Calculated properties

compound  space group  case  measured  functional  remark  result
D022 VAl3  I4/mmm  Be substituting for Al (site 2 of 2), 1 in 27  -  MS1  -  DOS near E_F (about ±0.4 eV) 0.306 states/eV per atom
Ru₂Al₃ intermetallic  #139  As(Ru), 25% As substitution  -  HISS  -  DOS near E_F (about ±0.4 eV) 0.149 states/eV per atom
In₇P₂As₄Sb  #8  -  -  GGA-PBEsol  -  calculated highest occupied to lowest unoccupied eigenvalue gap 0.000 eV
Ti2Co3Ir3  R-3m  -  -  GGA-PBEsol  -  DOS near E_F (about ±0.4 eV) 1.113 states/eV per atom; shear modulus (VRH average) 149.6 GPa; polycrystalline Young's modulus (Hill) 380.9 GPa; elastic modulus C11 529.7 GPa; elastic modulus C12 179.2 GPa; elastic modulus C13 140.4 GPa
Cu₃As₂O₈  #2  Bi(As), substitution level 1/4  -  GGA-PBEsol  not the ground state; doubtful: the moment doesn't fit the electron count, so bands are partly filled on this k-mesh  DOS near E_F (about ±0.4 eV) 0.279 states/eV per atom; degree of spin polarisation around E_F 8.59 %; net spin magnetization integrated over the cell 3.713 μ_B; max. atomic spin moment m_s 0.550 μ_B
titanium palladium aluminum antimonide Ti₂Pd₂AlSb  #122  -  -  MACE-MPA-0 (machine-learned potential)  -  bulk elastic modulus 105 GPa
silver copper sulfide Ag₄CuS₂  #166  -  -  r²SCAN  -  volume per atom 18.3 Å^3/atom
SrMg₂Rh₂ intermetallic  #139  Ca(Mg), 10% Ca substitution  -  HSE  -  DOS near E_F (about ±0.4 eV) 0.310 states/eV per atom
PtGaSi  -  (101) film, about 10 Å thick (on the ordered crystal's own axes)  -  MS-PBEl  -  vacuum work function 4.72 eV
hafnium pentatelluride  #63  vanadium replacing Hf, substitution level 1/6  -  r2SCAN+rVV10  doubtful: the moment doesn't fit the electron count, so bands are partly filled on this k-mesh  net spin magnetization integrated over the cell 1.273 μ_B; max. atomic spin moment m_s 1.644 μ_B
HfTeSe4  C2/m  sheet, 2 layers  -  TASK  -  valence band maximum below the vacuum level 5.63 eV
Sc₂Sb₂Se₃Te₃  #8  freestanding sheet, 1L  -  vdW-DF3-opt1  doubtful  valence band maximum below the vacuum level 5.07 eV
cobalt iron silicide Co₂FeSi  #225  Pt(Fe), 12.5% Pt substitution  -  r²SCAN  -  a-axis length 5.623 angstrom; ⟨d_NN⟩ (dopant site, 8-fold coordination) 2.502 angstrom; volume change per atom 1.229 %
ScCr6Ge6  P6/mmm  (10-11) surface, 3.8 Å film  -  HSE  doubtful: it includes the strain energy of another functional's geometry  specific surface energy 1.68 J m-2
TiMo intermetallic  #59  (010)-oriented surface, 4.4 Å thick film  -  BLYP  -  vacuum work function 3.57 eV
Mg8N4HF3  R-3m  -  -  optB88-vdW  doubtful  harmonic mean of the directional hole effective masses 0.856 mₑ
Ag₇Al intermetallic  #2  -  -  rMS-RPBEl  -  DOS near E_F (about ±0.4 eV) 0.273 states/eV per atom
SrAg₂Bi₂ intermetallic  #129  -  -  GGA-PBEsol  -  enthalpy of formation -0.35 eV per atom
Li₃AgBi₄Zr₂O₈Se₄  #21  -  -  MACE-MPA-0 (machine-learned potential)  doubtful: the cell and its end members may not have kept one structure  ΔE_mix vs. I4/mmm Li₂Bi₂ZrO₄Se₂ and I4/mmm Ag₂Bi₂ZrO₄Se₂ -1.910 meV/atom
chalcopyrite silver aluminium selenide  #122  Zn(Ag), substitution level 1/10  undoped AgAlSe2 (chalcopyrite, I-42d): band gap = 2.55 eV  HSE  -  calculated max. energy gap near E_F 2.082 eV; calculated highest occupied to lowest unoccupied eigenvalue gap 0.000 eV
TaSn3S7Se  P3m1  neutral Se-on-S antisite (site 7 of 7), 36-atom cell, from the pure elements  -  r2SCAN+D3(BJ)  -  ΔE_f 0.32 eV
potassium trisulfide  #36  (100)-oriented surface, 10.8 Å thick film  -  r²SCAN  -  valence band maximum below the vacuum level 4.89 eV
K₂MgGeSe₄  -  (100) surface slab, film thickness ~12 Å, plane indexed on the ordered lattice, Te replacing the outermost Se atoms  -  HLE17  -  valence band maximum below the vacuum level 6.88 eV
hafnium ruthenium carbide Hf₂Ru₆C  #225  -  -  GGA-PBEsol  -  enthalpy of formation -0.34 eV per atom
calcium lanthanum telluride Ca₆LaTe₈  #139  Laᵢ⁰, 30-atom supercell, referenced to the pure elements  -  GGA-PBEsol  -  ΔE_f -4.59 eV
NiAs-type aluminium phosphide  -  Co(Al), substitution level 1/18  -  PBEsol+DMFT  -  maximum long-time d-shell magnetic moment in the paramagnetic phase 0.094 μ_B; largest unscreened (instantaneous) d-shell local moment 1.341 μ_B
AlSiTe  #166  freestanding sheet, 1L  -  rVV10  doubtful  effective mass of electrons 0.11 mₑ
titanium vanadium silicide TiVSi₄  #12  Va(Si)⁰ (next to 4 Si, 1 Ti and 3 V), 36-atom supercell, referenced to the pure elements  -  DFT-LDA  doubtful: it includes the strain energy of another functional's geometry  ΔE_f 0.55 eV
La₂YPt₄Ga₃ intermetallic  #21  Al(Ga) (8-fold site), substitution level 1/9  -  r²SCAN  doubtful  substitution energy 0.00 eV
Hf5Co4Pd  P4/mmm  -  -  GGA-PBEsol  -  DOS near E_F (about ±0.4 eV) 0.930 states/eV per atom; degree of spin polarisation around E_F -1.73 %; max. atomic spin moment m_s 0.706 μ_B
HfTaTeSSe₂  #12  -  -  r2SCAN+rVV10  doubtful: it includes the strain energy of another functional's geometry  ΔE_mix vs. P2/m HfTaS₂Se₂ and P2/m HfTaTe₂Se₂ 9.494 meV/atom
Al₂NP  #8  -  -  r2SCAN+D4  -  volume per atom 14.6 Å^3/atom